{"formula": "interstitial H near the interface of amorphous HfO2 on amorphous InGaZn4O7", "case": "1.1 Å into the amorphous HfO2 from interface 1, bonded to 1 O at charge +1, bonded to 1 Hf + 1 Zn at charge -1", "xc": "HISS", "remark": "one site in one model; shallow levels aren't counted", "stable charge state across the a-InGaZn4O7 band gap [e]": 1}